Computed values

[r²SCAN] Li₃PS₄ [#121]: formation energy = -1.09 eV per atom
[BEEF-vdW] LaPt₃B [#99]: formation energy = -0.89 eV per atom
[GGA-PBEsol] Ag₃Au₂Sn [#5]: formation energy = -0.08 eV per atom
[GGA-PBEsol] HfPdIn₂ [#123]: formation energy = -0.40 eV per atom
[r²SCAN] CuGaGe [#129]: formation energy = 0.04 eV per atom
[HSE] SrCa₃Sn₂O₈ [#6]: formation energy = -2.49 eV per atom
[GGA-PBEsol] Nb₅WC₃N₃ [#156]: formation energy = -0.84 eV per atom
[r2SCAN+D3(BJ)] Lu3AgGa2 [P4/mmm]: formation energy = -0.53 eV per atom